crystal	symmetry	case	functional	result
Pb4SiC3	P3m1	pressure: 2 GPa	rev-vdW-DF2	density of states N(E) averaged over approximately EF ± 0.2 eV 0.316 states/eV per atom
B2 MgLu	Pm-3m	-	GGA-PBEsol	density of states N(E) averaged over approximately EF ± 0.2 eV 1.108 states/eV per atom; Fermi-surface average of vF 3.641 10⁵ m/s